DFT results

Crystal, Case, Method, Length of the new Ta-O bond in the product [Å]
"hydroxylated m-ZrO2(-111) (2.3 terminal OH, 2.3 bridging OH and 2.3 H2O per nm²)", "reaction O-H* + Ta(NMe2)5 → O-Ta(NMe2)4* + HNMe2 (first ligand exchange), 1.33 nm² surface cell", r2SCAN+rVV10, 2.17